Computed values

DFT-r2SCAN gives BiSc2Te (R-3m) a mass density of 6.72 g/cm3, a formation energy ΔE_cp relative to the most competing phases of 45 meV/atom, a cohesive energy (E_coh) of 4.22 eV atom⁻¹ and a DOS at the Fermi level of 0.56 per eV per atom.
DFT-r2SCAN gives In6La5Sr (Immm) a mass density of 6.51 g/cm3, a formation energy ΔE_cp relative to the most competing phases of 27 meV/atom, a cohesive energy (E_coh) of 3.60 eV atom⁻¹ and a DOS at the Fermi level of 0.59 per eV per atom.
DFT-PBEsol predicts that V6SiC3 (P21/m) has a mass density of 5.78 g/cm3, a formation energy ΔE_cp relative to the most competing phases of 85 meV/atom and a DOS at the Fermi level of 0.58 per eV per atom.
r2SCAN+rVV10 gives In3Se2S2 (Cm) a mass density of 5.19 g/cm3, a formation energy ΔE_cp relative to the most competing phases of 69 meV/atom and a cohesive energy (E_coh) of 3.43 eV atom⁻¹.
r2SCAN+rVV10 predicts that CdLu2Se4 (Fd-3m) has a mass density of 6.80 g/cm3, a formation energy ΔE_cp relative to the most competing phases of -5 meV/atom and a cohesive energy (E_coh) of 4.75 eV atom⁻¹. Experiment gives it a density of 6.7 g/cm³ (spinel).
DFT-r2SCAN predicts that Zr2Hf5N2 (C2/m) has a mass density of 11.20 g/cm3, a formation energy ΔE_cp relative to the most competing phases of 99 meV/atom, a cohesive energy (E_coh) of 6.70 eV atom⁻¹ and a DOS at the Fermi level of 0.86 per eV per atom.
r2SCAN+rVV10 gives Pd12MgLi6 (R-3) a mass density of 8.30 g/cm3, a formation energy ΔE_cp relative to the most competing phases of 57 meV/atom, a cohesive energy (E_coh) of 3.73 eV atom⁻¹ and a DOS at the Fermi level of 0.60 per eV per atom.
DFT-r2SCAN predicts that Nb3Li3TeO12 (P1) has a mass density of 4.94 g/cm3, a formation energy ΔE_cp relative to the most competing phases of 11 meV/atom and a cohesive energy (E_coh) of 5.60 eV atom⁻¹.
r2SCAN+rVV10 predicts that In5CuTe8 (C2) has a mass density of 5.79 g/cm3, a formation energy ΔE_cp relative to the most competing phases of -8 meV/atom and a cohesive energy (E_coh) of 3.07 eV atom⁻¹.
DFT-r2SCAN gives Ru3Co (Pmmn) a mass density of 11.74 g/cm3, a formation energy ΔE_cp relative to the most competing phases of 127 meV/atom, a cohesive energy (E_coh) of 5.78 eV atom⁻¹ and a DOS at the Fermi level of 1.10 per eV per atom.
r2SCAN+rVV10 gives CuAu-I-type Ga2SbAs a mass density of 5.49 g/cm3, a formation energy ΔE_cp relative to the most competing phases of 35 meV/atom and a cohesive energy (E_coh) of 3.27 eV atom⁻¹.
DFT-r2SCAN gives Ti4ZnN3 (P63/mmc) a mass density of 5.53 g/cm3, a formation energy ΔE_cp relative to the most competing phases of 26 meV/atom, a cohesive energy (E_coh) of 5.86 eV atom⁻¹ and a DOS at the Fermi level of 0.53 per eV per atom.
rev-vdW-DF2 predicts that yttrium oxycyanamide (Y2O2(CN2)) (P-3m1) has a mass density of 4.27 g/cm3 and a formation energy ΔE_cp relative to the most competing phases of -60 meV/atom.
DFT-r2SCAN predicts that Ir3NiSi2 (P21/m) has a mass density of 14.92 g/cm3, a formation energy ΔE_cp relative to the most competing phases of 59 meV/atom, a cohesive energy (E_coh) of 6.41 eV atom⁻¹ and a DOS at the Fermi level of 0.53 per eV per atom.
DFT-r2SCAN gives IrMo2B2 (Pnnm) a mass density of 12.04 g/cm3, a formation energy ΔE_cp relative to the most competing phases of 43 meV/atom, a cohesive energy (E_coh) of 6.58 eV atom⁻¹ and a DOS at the Fermi level of 0.47 per eV per atom.
LAK predicts that Cd2OTe (I-42d) has a mass density of 6.10 g/cm3.